First-principles data

A Na atom occupying an Al lattice site (Na_Al) in In₃AlAs₄ in P4̄3m (ordered phase of the alloy) was studied in DFT-HSE06, where its shortest Na–As separation, defect charge 0 equals 2.79 Å, its Δr(Na) from the lattice site, q = 0 equals 0.56 Å, its shortest Na–As separation, defect charge -1 equals 2.73 Å, its Δr(Na) from the lattice site, q = -1 equals 0.51 Å, its shortest Na–As separation, defect charge -2 equals 2.67 Å and its Δr(Na) from the lattice site, q = -2 equals 0.03 Å.